Computed values

[r²SCAN] D022 NbPd3 (remark: not checked against measurements): share of the Fermi surface area (open sheets) = 79 %, share of the Fermi surface area (closed hole pockets) = 12 %, share of the Fermi surface area (closed electron pockets) = 9 %
[CCSD(T)//ωB97X-D3(BJ)] gas-phase dissociation TiCl(OMe) → TiCl + OCH3 (remark: not checked against measurements): bond dissociation energy at 0 K = 5.11 eV
[GGA-PBEsol] Cu (space group No. 225), Ag impurity on the (100) surface, substitutional Ag on a top-layer Cu site at the step foot of unreconstructed vicinal (9 -1 1), 11.4 Å wide terraces, one Ag every 7.6 Å along the [011] step direction: height above the unrelaxed step edge = -1.50 Å, offset from the unrelaxed step edge towards the lower terrace = 1.43 Å, shortest Ag-Cu distance = 2.54 Å
[optB88-vdW//rev-vdW-DF2] elementary step CCHCHCC* → CHCHCC* + C* on RhAl(110) with mixed Al/Rh termination (remark: the same calculation in rev-vdW-DF2 missed its lab check; the barrier may be too low, as DFT didn't follow the whole path): activation barrier from the adsorbed reactant = 2.05 eV
[rev-vdW-DF2//r2SCAN+rVV10] −3.0% biaxially strained Si(001)-2×1 with H termination, neutral Sn atom on Si's site, A_cell = 2.22 nm² (remark: r2SCAN+rVV10 missed its lab check): segregation energy from the ninth atomic layer to the sixth atomic layer (negative if favourable) = -0.02 eV
[DFT-LDA] antipolar o-HfO2 (Pbca) with 3.12% Ba cation substitution compensated by 1.56% vacancies on the O sublattice, on a (111) polar-phase template at -2% epitaxial strain, in its own energetically favored orientation, one Hf31BaO63 quasirandom configuration (remark: not checked against measurements): shortest edge of the pseudocubic cell = 4.925 Å, middle edge of the pseudocubic cell = 5.000 Å, longest edge of the pseudocubic cell = 5.159 Å
[DFT-LDA] polar orthorhombic (Pca21) ZrO2 with Gd on 12.5% of the cation sites and compensating vacancies on 3.12% of the O sites, (001)-oriented film at 0% biaxial strain, single Zr28Gd4O62 special quasirandom structure (remark: not checked against measurements; a more distorted form of the stress-free polar phase is lower; 4f levels left out): calculated band gap (counting any defect levels) = 3.49 eV
[BEEF-vdW on rescaled rev-vdW-DF2 geometries] substitutional Ru impurity at a lattice site 1.8 Å beneath the (100) surface of Rh (remark: the same calculation in rev-vdW-DF2 missed its lab check on pure metals): substitution energy (Ru taken from solid Ru, Rh returned to solid Rh) = -0.05 eV, segregation energy (from the like site 3.7 Å deep, negative if this site is favored) = -0.12 eV